Pca2₁ Hf₀.₅Zr₀.₅O₂ with 6.25% Ce on the cation sites, (001)-oriented film, ε = -2% (biaxial), one Hf₁₅Zr₁₅Ce₂O₆₄ special quasirandom structure, monodomain, x1 along the long cell axis, x3 along P referenced to fluorite by LDA (remark: not checked against measurements) -> piezoelectric tensor component e33 -1.15 C m⁻², piezoelectric tensor component e31 -0.61 C m⁻², piezoelectric tensor component e32 -1.62 C m⁻², piezoelectric tensor component e15 0.06 C m⁻², piezoelectric tensor component e24 0.90 C m⁻²